We ran r²SCAN on La2TeS2 [P-3m1, #164] and found that its net magnetic moment μ is 0.00 μB per atom. We ran r²SCAN on Sc2Ni2Zn [P4/m, #83] and found that its net magnetic moment μ is 0.00 μB per atom. When A15 Nb3Ge is calculated with r²SCAN (remark: the magnetic order is undecided), the net magnetic moment μ is 0.13 μB per atom. When V3Rh5 [Amm2, #38] is calculated with r²SCAN, the net magnetic moment μ is 0.00 μB per atom. When Ba3Nb4O12 [Im-3m, #229] is calculated with r²SCAN, the net magnetic moment μ is 0.00 μB per atom. We ran GGA-PBEsol on Ti2CN [Imma] and found that its net magnetic moment μ is 0.00 μB per atom. When SrMg2Zn3 [Cmcm] is calculated with r²SCAN, the net magnetic moment μ is 0.00 μB per atom. When ThCu4Au [F-43m, #216] is calculated with r²SCAN, the net magnetic moment μ is 0.00 μB per atom. We ran r2SCANh on ilmenite-type CdTiO3 and found that its net magnetic moment μ is 0.00 μB per atom. We ran r²SCAN on Mg5CdO6 [P-3m1, #164] and found that its net magnetic moment μ is 0.00 μB per atom. We ran r²SCAN on BaRh3Ga2 [P6/mmm, #191] and found that its net magnetic moment μ is 0.00 μB per atom. When Tb6ErTe8 [Fm-3m] is calculated with r²SCAN (remark: 4f moments left out), the net magnetic moment μ is 0.00 μB per atom.